Computed values

Formula	Symmetry	Case	Theory	Remark	Ionization potential [eV]
LiCa4GaAs4	Cm	(010) surface, 6.4 Å film	HSE06@PBE	-	4.0
CsTlClI(110) surface	P4mm	d_slab = 10.3 Å	DFT (PBEsol)	-	4.9
perovskite yttrium chromite(100) surface	-	d_slab = 5.6 Å	r2SCAN meta-GGA	not the ground state	4.6
ordered Mg0.75Zn0.25O(010) surface	C2/m	d_slab = 6.0 Å	HSE06 hybrid DFT	-	5.8
Y2ScAlN4	R3m	(11-20) surface, 8.2 Å film	HSE06 hybrid DFT	-	3.6
rock-salt PbSe	Fm-3m	(001) surface, 12.3 Å film	HSE06 hybrid DFT	-	4.7
NaBiS2	R-3m	(11-20) surface, 8.0 Å film	PBE+D3(BJ)	-	4.8
Si3C(100) surface	Pmn2_1	d_slab = 10.0 Å	PW91	-	4.9